First-principles data

Q: What does DFT (r2SCAN) give for wurtzite AlN with 16.7% Lu on the cation sublattice ((0001) film, biaxial strain ε = +2%, one Al₄₀Lu₈N₄₈ quasirandom cell, lowest-lying unconstrained +P to −P path found, 48 f.u.) (remark: not checked against measurements)?
A: The ferroelectric switching barrier is 64.6 meV per formula unit.

Q: What does DFT-PBEsol give for polar orthorhombic (Pca21) ZrO2 with Ge on 6.25% of the cation sites ((001) film at +2% biaxial strain, one quasi-random Zr30Ge2O64 cell, uniform polarization reversal with the polar and spacer layers swapping roles) (remark: not checked against measurements)?
A: The ferroelectric switching barrier is 1.1 meV per formula unit, the ΔE(reversed − initial), same dopant site occupancy is 0.0 meV per formula unit and the spontaneous polarisation along c, taken as half the switched charge is 36.2 μC/cm².

Q: What does DFT (r2SCAN) give for wurtzite AlN with B on 4.17% of the cation sites ((0001) film at +1% biaxial strain, one quasi-random Al46B2N48 cell, lowest unconstrained path found for polarization reversal in 48 formula units) (remark: not checked against measurements)?
A: The ferroelectric switching barrier is 80.2 meV per formula unit.

Q: What does r²SCAN+rVV10 give for Pca21-phase HfO₂ with Mo on 12.5% and vacancies on 6.25% of the cation sites, the vacancies compensating the dopant charge (cell relaxed to zero stress, single Hf₂₆Mo₄O₆₄ SQS, all units switched together via the tetragonal structure) (remark: not checked against measurements; the tetragonal structure is distorted)?
A: The ferroelectric switching barrier is 86.9 meV per formula unit, the ΔE(reversed − initial), same dopant site occupancy is 44.8 meV per formula unit and the spontaneous polarisation along c, taken as half the switched charge is 41.5 μC/cm².

Q: What does DFT (r2SCAN) give for polar orthorhombic (Pca21) HfO2 ((111) film at -1% biaxial strain, uniform polarization reversal through the tetragonal structure) (remark: not checked against measurements)?
A: The ferroelectric switching barrier is 81.7 meV per formula unit and the spontaneous polarisation along c, taken as half the switched charge is 54.2 μC/cm².

Q: What does DFT (r2SCAN) give for wurtzite ZnO with 33.3% Mg on the cation sublattice (cell relaxed to zero stress, single Zn₃₂Mg₁₆O₄₈ SQS, all units switched together via the layered hexagonal phase) (remark: not checked against measurements)?
A: The ferroelectric switching barrier is 59.8 meV per formula unit and the ΔE(reversed − initial), same dopant site occupancy is -0.1 meV per formula unit.

Task: estimate the DFT (r2SCAN) result for Y,Sc-codoped polar orthorhombic (Pca2_1) Hf₀.₅Zr₀.₅O₂ with Y on 3.12% and Sc on 3.12% of the cation sites and compensating vacancies on 1.56% of the O sites (mechanically free, single SQS configuration Hf₁₅Zr₁₅YScO₆₃, uniform polarization flip, spacer layers turn polar and polar layers turn into spacers) (remark: not checked against measurements; another path to the same state is lower).
Answer: ferroelectric switching barrier 77.8 meV per formula unit

Task: estimate the DFT (LDA) result for wurtzite GaN with Zn on 12.5% of the cation sites and Zr on 12.5% of the cation sites (stress-free, one quasi-random Ga36Zn6Zr6N48 cell, lowest unconstrained path found for polarization reversal in 48 formula units) (remark: not checked against measurements).
Answer: ferroelectric switching barrier 92.4 meV per formula unit

Task: estimate the DFT (LDA) result for polar o-Hf₀.₅Zr₀.₅O₂ with 3.12% of the cations replaced by Ce (σ = 0, Zr₁₆Hf₁₅CeO₆₄ SQS (one configuration), lowest path found for P reversal of 32 f.u., no constraint on the path) (remark: not checked against measurements; its saddle is one of uniform reversal).
Answer: ferroelectric switching barrier 46.0 meV per formula unit

Task: estimate the DFT (LDA) result for Si-doped o-ZrO₂ (Pca2₁) at 6.25% of the cation sites, with the dopants layered in successive adjacent cation planes perpendicular to b (shift-across path via Pbcm (O crosses the cation planes), homogeneous reversal, Zr₃₀Si₂O₆₄ cell, zero stress) (remark: not checked against measurements).
Answer: ferroelectric switching barrier 186.5 meV per formula unit, ΔE(reversed − initial), same dopant site occupancy 0.1 meV per formula unit and spontaneous polarisation along c, taken as half the switched charge 79.3 μC/cm²

Q: What does DFT (r2SCAN) give for wurtzite ZnO with Mg on 66.7% of the cation sites (stress-free, one quasi-random Mg32Zn16O48 cell, uniform polarization reversal through the layered hexagonal structure) (remark: not checked against measurements)?
A: The ferroelectric switching barrier is 22.3 meV per formula unit and the ΔE(reversed − initial), same dopant site occupancy is -0.2 meV per formula unit.

Q: What does DFT (LDA) give for calcium- and silicon-codoped wurtzite AlN, with 25% and 25% of cation sites occupied, respectively (cell relaxed to zero stress, single Al₂₄Ca₁₂Si₁₂N₄₈ SQS, all units switched together via the layered hexagonal phase) (remark: not checked against measurements)?
A: The ferroelectric switching barrier is 270.5 meV per formula unit, the ΔE(reversed − initial), same dopant site occupancy is 6.4 meV per formula unit and the spontaneous polarisation along c, taken as half the switched charge is 121.4 μC/cm².

Q: What does r²SCAN+rVV10 give for polar orthorhombic (Pca21) ZrO₂ with Ba on 3.12% of the cation sites and compensating vacancies on 1.56% of the O sites (film orientation (001), biaxial strain -2%, one Zr₃₁BaO₆₃ SQS, switching path: uniform, polar ↔ spacer layer swap) (remark: not checked against measurements)?
A: The ferroelectric switching barrier is 66.5 meV per formula unit, the ΔE(reversed − initial), same dopant site occupancy is 38.9 meV per formula unit and the spontaneous polarisation along c, taken as half the switched charge is 55.5 μC/cm².

Task: estimate the DFT-PBEsol result for polar orthorhombic (Pca21) HfO₂ with Sr on 3.12% of the cation sites and compensating vacancies on 1.56% of the O sites ((001) film, biaxial strain ε = -2%, one Hf₃₁SrO₆₃ quasirandom cell, lowest-lying unconstrained +P to −P path found, 32 f.u.) (remark: not checked against measurements; the path passes a structure below both polar states).
Answer: ferroelectric switching barrier 28.5 meV per formula unit

Q: What does DFT (LDA) give for magnesium- and niobium-codoped wurtzite GaN, with 4.17% and 2.08% of cation sites occupied, respectively (cell relaxed to zero stress, single Ga₄₅Mg₂NbN₄₈ SQS, all units switched together via the layered hexagonal phase) (remark: not checked against measurements)?
A: The ferroelectric switching barrier is 425.3 meV per formula unit, the ΔE(reversed − initial), same dopant site occupancy is 0.5 meV per formula unit and the spontaneous polarisation along c, taken as half the switched charge is 134.8 μC/cm².

Q: What does DFT-PBEsol give for polar orthorhombic (Pca21) HfO₂ with Mg on 6.25% of the cation sites and compensating vacancies on 3.12% of the O sites (cell relaxed to zero stress, single Hf₃₀Mg₂O₆₂ SQS, all units switched together via the tetragonal structure) (remark: not checked against measurements; the tetragonal structure is distorted)?
A: The ferroelectric switching barrier is 44.9 meV per formula unit, the ΔE(reversed − initial), same dopant site occupancy is 2.5 meV per formula unit and the spontaneous polarisation along c, taken as half the switched charge is 47.0 μC/cm².

Task: estimate the DFT-PBEsol result for polar o-Hf₀.₅Zr₀.₅O₂ with 6.25% of the cations replaced by Si (Hf₁₅Zr₁₅Si₂O₆₄ SQS (one configuration), (111) film strained biaxially by -2%, collective polarization reversal, o-t-o path) (remark: not checked against measurements; the tetragonal structure is distorted).
Answer: ferroelectric switching barrier 10.4 meV per formula unit, ΔE(reversed − initial), same dopant site occupancy 3.4 meV per formula unit and spontaneous polarisation along c, taken as half the switched charge 40.9 μC/cm²

Q: What does DFT (LDA) give for La,Sc-codoped polar orthorhombic (Pca2_1) HfO₂ with La on 6.25% and Sc on 6.25% of the cation sites and compensating vacancies on 3.12% of the O sites (stress-free, single Hf₂₈La₂Sc₂O₆₂ special quasirandom structure, collective polarization reversal through the Pbcm intermediate with oxygen crossing the cation planes) (remark: not checked against measurements)?
A: The ferroelectric switching barrier is 141.7 meV per formula unit, the ΔE(reversed − initial), same dopant site occupancy is -4.5 meV per formula unit and the spontaneous polarisation along c, taken as half the switched charge is 66.2 μC/cm².

Q: What does DFT (r2SCAN) give for wurtzite GaN with 4.17% B on the cation sublattice ((0001) film, biaxial strain ε = +3%, one Ga₄₆B₂N₄₈ quasirandom cell, lowest-lying unconstrained +P to −P path found, 48 f.u.) (remark: not checked against measurements)?
A: The ferroelectric switching barrier is 95.5 meV per formula unit.

Q: What does DFT-PBEsol give for Pca21-phase HfO₂ with W on 6.25% and vacancies on 3.12% of the cation sites, the vacancies compensating the dopant charge (stress-free, single Hf₂₉W₂O₆₄ special quasirandom structure, collective polarization reversal through the Pbcm intermediate with oxygen crossing the cation planes) (remark: not checked against measurements)?
A: The ferroelectric switching barrier is 155.1 meV per formula unit, the ΔE(reversed − initial), same dopant site occupancy is 2.2 meV per formula unit and the spontaneous polarisation along c, taken as half the switched charge is 68.1 μC/cm².

Q: What does DFT-PBEsol give for polar o-Hf₀.₅Zr₀.₅O₂ with 6.25% of the cations replaced by Ce (Hf₁₅Zr₁₅Ce₂O₆₄ SQS (one configuration), (111) film strained biaxially by +3%, collective polarization reversal, o-t-o path) (remark: not checked against measurements; the tetragonal structure is no minimum here, so the path may pass by others)?
A: The ferroelectric switching barrier is 15.2 meV per formula unit, the ΔE(reversed − initial), same dopant site occupancy is -8.8 meV per formula unit and the spontaneous polarisation along c, taken as half the switched charge is 41.2 μC/cm².

Task: estimate the DFT (r2SCAN) result for Pca2₁ HfO₂ with Gd on 6.25% and Ta on 6.25% of the cation sites (σ = 0, Hf₂₈Gd₂Ta₂O₆₄ SQS (one configuration), lowest path found for P reversal of 32 f.u., no constraint on the path) (remark: not checked against measurements).
Answer: ferroelectric switching barrier 59.2 meV per formula unit

Q: What does DFT (r2SCAN) give for polar orthorhombic (Pca21) ZrO2 with Ce on 6.25% of the cation sites ((001) film at -2% biaxial strain, one quasi-random Zr30Ce2O64 cell, uniform polarization reversal through the tetragonal structure) (remark: not checked against measurements)?
A: The ferroelectric switching barrier is 34.4 meV per formula unit, the ΔE(reversed − initial), same dopant site occupancy is 2.8 meV per formula unit and the spontaneous polarisation along c, taken as half the switched charge is 55.8 μC/cm².

Q: What does DFT-PBEsol give for wurtzite GaN with 33.3% In on the cation sublattice ((0001) film, biaxial strain ε = -3%, one Ga₃₂In₁₆N₄₈ quasirandom cell, lowest-lying unconstrained +P to −P path found, 48 f.u.) (remark: not checked against measurements)?
A: The ferroelectric switching barrier is 112.9 meV per formula unit.